Simulation summary

* Ta$_{7}$Ir$_{6}$ in R-3m, W substitutional on Ta (15-fold site), 1 of 28 replaced: mBEEF (remark: doubtful: it includes the strain energy of another functional's geometry) ΔE$_{sub}$ 0.9 eV
* SnGe5 in P21, In substituting for Ge (site 5 of 5), 1 in 20: PET-OMat-S (machine-learned potential) ΔE$_{sub}$ 0.3 eV